Computed values

| Formula | Space group | Functional | Result |
|---|---|---|---|
| Rb₂Au₂Sn | C2/c, No. 15 | r2SCAN | resistivity times mean free path along worst axis 68.2 ×10⁻¹⁶ Ω m² |
| Sc₂CoGaSe | P4/nmm, No. 129 | r2SCAN | resistivity times mean free path along worst axis 68.6 ×10⁻¹⁶ Ω m² |
| La₂Sc₂Si₂O | I4/mmm, No. 139 | r2SCAN | resistivity times mean free path along worst axis 53.1 ×10⁻¹⁶ Ω m²; spin polarisation of current 34 % |
| La5In2Ga | Pbam | r2SCAN | resistivity times mean free path along worst axis 61.5 ×10⁻¹⁶ Ω m² |
| CrFe₁₄Zn | Cmmm, No. 65 | r2SCAN | resistivity times mean free path along worst axis 14.6 ×10⁻¹⁶ Ω m²; spin polarisation of current 58 % |
| Cu₅GaAl₂ | I4/mmm, No. 139 | r2SCAN | resistivity times mean free path along worst axis 11.5 ×10⁻¹⁶ Ω m² |
| Y₂CoAl₃ | P6₃/mmc, No. 194 | r2SCAN | resistivity times mean free path along worst axis 39.9 ×10⁻¹⁶ Ω m² |
| YAu₂Sn₂ | P2₁/m, No. 11 | r2SCAN | resistivity times mean free path along worst axis 55.2 ×10⁻¹⁶ Ω m² |